Computed values

- α-GaN, Mn–Sc defect pair (Mn_Ga–Sc_Ga), charge 0, spin 2, about Cs symmetry, nucleus: Mn with 4 N at 1.92 to 2.04 Å, part of the defect and with the most spin: PBEsol on HSE06 geometries (remark: transition-metal guests' couplings missed their lab check; the orbital term is left out, and may be large) A_iso(⁵⁵Mn) -84.5 MHz, ⁵⁵Mn anisotropic hyperfine coupling b (A∥ = a + 2b) 18.5 MHz